Simulation summary

cubic HgTe(110) [F$\bar{4}$3m], 11.6 Å slab by Stillinger-Weber (force field) → γ$_{surf}$ 0.42 J/m²
w-BN(10$\bar{1}$0), 11.0 Å slab by PBE (remark: doubtful: it includes the strain energy of another functional's geometry) → γ$_{surf}$ 1.97 J/m²